DFT results

1. YGa<sub>3</sub> intermetallic (Pm-3m): r2SCAN meta-GGA mass that the first step takes up as Mg 1.6 %